Re₂WTi (R3̄m) | PBEsol | V/N 14.9 Å³ per atom
LaSbSiO₆ (P6̄c2) | HSEsol | V/N 12.3 Å³ per atom
AlSc₃Te₆ (R3) | r²SCAN | V/N 29.7 Å³ per atom
LaScPd2Bi2 (R3m) | r²SCAN | V/N 25.2 Å³ per atom
LiNaB₂C₂ (P6̄m2) | r²SCAN | V/N 8.6 Å³ per atom
Bi₆HfTe₂ (P3̄m1) | r²SCAN+rVV10 | V/N 34.8 Å³ per atom
V₂TiB₂N (Pmmn) | r²SCAN | V/N 9.2 Å³ per atom
Ag₄Mg₂Ba (I4/mmm) | r²SCAN | V/N 22.4 Å³ per atom
Hf₃RbCs₂Ge₃SbO₁₆ (Cmc2₁) | r²SCANh | V/N 20.9 Å³ per atom
Ni₆Mg₄Ge₂AsO₁₆ (R3̄m) | r²SCAN+U | V/N 10.0 Å³ per atom
Ga₄Sb₃As (I4̄2m) | r²SCAN | V/N 27.2 Å³ per atom
Ta₂LaO₆ (P4/mmm) | r²SCAN | V/N 13.9 Å³ per atom